First-principles data

HISS gives missing O atom with Cl added, near the boundary of amorphous HfO$_{2}$ on amorphous SiO$_{2}$ (distance from interface 1 into the amorphous HfO$_{2}$: 1.2 Å) (remark: one site in one model; a metastable level in HSE06; the glass itself may hold the carrier; includes a wider rearrangement of the stack; the same calculation in HSE06 missed its lab check) a Fermi level above the amorphous HfO$_{2}$ VBM at which charge states +1 and 0 have equal formation energy of 5.61 eV.